First-principles data

* BSi₃Zr₅ in P6₃/mcm, no. 193: a learned potential, harmonic, on a structure that the potential relaxed and DFT didn't lowest zone-center optical phonon frequency (MLIP, imaginary shown as negative) 88 cm⁻¹, highest zone-centre mode wavenumber from an ML force field neglecting LO/TO splitting 540 cm⁻¹, phonon ω_min over cell-doubling q (ML potential, < 0 if imaginary) 81 cm⁻¹, imaginary soft-mode frequency from an ML potential (most negative value, 0 if none) 0 cm⁻¹, maximum phonon frequency (machine-learning potential) 540 cm⁻¹, MLIP-predicted mean phonon wavenumber 247 cm⁻¹